Computed values

When ordered Ta1.5Nb0.5O5 (Amm2) ([100] axis strained uniaxially by +1%) is calculated with PBE, the electron effective mass is 0.84 mₑ.
In the lab, BaSnO3 (Pm-3m) shows an electron mass of 0.35 m_e (film, 9e+19 carriers per cm³, La-doped, heteroepitaxial on SrTiO3, IR spectroscopy). When perovskite barium stannate ([001] axis strained uniaxially by -0.5%) is calculated with revPBE, the electron effective mass is 0.13 mₑ.
When Pb3Ba3P4S16 (C2/m) is calculated with PBEsol, the electron effective mass is 0.63 mₑ.
We ran r2SCAN on PbRb2O3 (Cmcm) and found that its electron effective mass is 0.47 mₑ.